Simulation summary

When a shorted capacitor of polar (Pca21) Hf0.5Zr0.5O2 (001) on Ti-ended TiN(111) and under Ir(111) (8 cation planes thick, ordered alloy, rock-salt TiN and fcc Ir strained to fit the film, abrupt single-domain model, polarization counted from cubic fluorite, polarized toward the top interface) is calculated with TASK on r2SCAN+rVV10 geometries (remark: not checked against measurements; the top electrode is strained by up to 6.9%), the out-of-plane E-field in the film (negative if depolarizing) is 11.2 MV/cm.
When a zero-bias junction of w-Al$_{0.67}$Sc$_{0.33}$N(0001) with Ti-terminated TiN(111) on both sides (8 cation planes thick, ordered alloy with zigzag chains of the rarer cation, rock-salt TiN strained to fit the film, single domain, with 1/3 F added for each outermost cation at its top interface, polarized away from the top interface) is calculated with r2SCAN+rVV10 (remark: not checked against measurements; the electrode is strained by up to 5.6%; an interface reacted; a band edge is near the Fermi level in r2SCAN+rVV10, so carriers may spill into the film), the out-of-plane E-field in the film (negative if depolarizing) is 8.6 MV/cm.
When an orthorhombic (Pca2_1) Hf$_{0.5}$Zr$_{0.5}$O$_2$(001) ferroelectric capacitor with Mo(110) electrodes at zero bias (8 cation planes thick, ordered alloy, bcc Mo strained to fit the film, abrupt single-domain model, polarization counted from cubic fluorite, with Nb in place of all the outermost cations and 1/2 O added for each outermost cation at its top interface, polarized toward the top interface) is calculated with PBEsol on r2SCAN+rVV10 geometries (remark: not checked against measurements), the out-of-plane E-field in the film (negative if depolarizing) is 0.9 MV/cm.
When a shorted capacitor of polar (Pca21) ZrO2 (001) between Al(111) electrodes (8 cation planes thick, fcc Al strained to fit the film, abrupt single-domain model, polarization counted from cubic fluorite) is calculated with PBEsol on r2SCAN+rVV10 geometries (remark: not checked against measurements; the electrode is strained by up to 6.5%), the out-of-plane E-field in the film (negative if depolarizing) is 1.3 MV/cm.
We ran RPBE on r2SCAN+rVV10 geometries on a zero-bias junction of FE Hf$_{0.5}$Zr$_{0.5}$O$_2$(001) (Pca2_1) with N-terminated TiN(111) on both sides (8 cation planes thick, ordered alloy, rock-salt TiN strained to fit the film, abrupt single-domain model, polarization counted from cubic fluorite, with 1 O removed for each outermost cation at its top interface, polarized toward the top interface) (remark: not checked against measurements; an electrode reconstructed) and found that its out-of-plane E-field in the film (negative if depolarizing) is -4.2 MV/cm.
When (0001)-oriented wurtzite Al$_{0.67}$Sc$_{0.33}$N between shorted (111)-oriented platinum electrodes (thickness 8 cation planes, zigzag-ordered alloy, fcc Pt electrode strained to the film, abrupt single-domain model, top-interface electrode layer adjacent to the film made entirely of Ti, polarization oriented toward the top interface) is calculated with TASK on r2SCAN+rVV10 geometries (remark: not checked against measurements; an electrode reconstructed), the out-of-plane E-field in the film (negative if depolarizing) is -5.6 MV/cm.
When a shorted capacitor of wurtzite Al0.67Sc0.33N (0001) on Al(111) and under Ru(0001) (8 cation planes thick, ordered alloy with zigzag chains of the rarer cation, fcc Al and hcp Ru strained to fit the film, abrupt single-domain model, polarized away from the top interface) is calculated with RPBE on r2SCAN+rVV10 geometries (remark: not checked against measurements), the out-of-plane E-field in the film (negative if depolarizing) is -1.6 MV/cm.
When a shorted capacitor of polar (Pca21) Hf0.5Zr0.5O2 (001) between RuAl(110) electrodes (8 cation planes thick, ordered alloy, CsCl-type RuAl strained to fit the film, abrupt single-domain model, polarization counted from cubic fluorite, with 1/2 F added for each outermost cation at its top interface, polarized away from the top interface) is calculated with PBEsol on r2SCAN+rVV10 geometries (remark: not checked against measurements), the out-of-plane E-field in the film (negative if depolarizing) is 0.9 MV/cm.
We ran r2SCAN+rVV10 on a short-circuited V(111)/ZrO$_2$(111)/V(111) capacitor with the film in the ferroelectric Pca2_1 phase (single-domain ferroelectric 6 cation planes thick, misfit taken up by straining bcc V, abrupt interfaces, taking P = 0 for cubic fluorite) (remark: not checked against measurements; an electrode reconstructed) and found that its out-of-plane E-field in the film (negative if depolarizing) is 1.1 MV/cm.
When a short-circuited HfN(001)/Hf$_{0.5}$Zr$_{0.5}$O$_2$(001)/HfN(001) heterostructure with Hf$_{0.5}$Zr$_{0.5}$O$_2$ in the polar orthorhombic phase (Pca2_1) (thickness: 8 cation planes, alloy: ordered, electrodes: HfN (B1) strained to the film, model: abrupt single-domain, P reference: cubic fluorite) is calculated with PBEsol on r2SCAN+rVV10 geometries (remark: not checked against measurements; the film became distorted at an interface), the out-of-plane E-field in the film (negative if depolarizing) is -5.2 MV/cm.
When a NbN(110)/Pca2_1-Hf$_{0.5}$Zr$_{0.5}$O$_2$(001)/NbN(110) heterostructure under short-circuit boundary conditions (thickness: 8 cation planes, alloy: ordered, electrodes: NbN (B1) strained to the film, model: abrupt single-domain, P reference: cubic fluorite) is calculated with LDA on r2SCAN+rVV10 geometries (remark: not checked against measurements), the out-of-plane E-field in the film (negative if depolarizing) is -8.1 MV/cm.
When a short-circuited Ru(0001)/Hf$_{0.5}$Zr$_{0.5}$O$_2$(100)/Ru(0001) capacitor with a tetragonal (P42/nmc) film (8 cation planes thick, ordered alloy, clamped to the polar phase's lattice, pseudocubic indices, fourfold axis in the plane along the polar phase's long axis, hcp Ru strained to fit the film, abrupt single-domain model) is calculated with TASK on r2SCAN+rVV10 geometries (remark: not checked against measurements; the electrode is strained by up to 5.9%), the electric field across the film thickness (magnitude) is 0.4 MV/cm.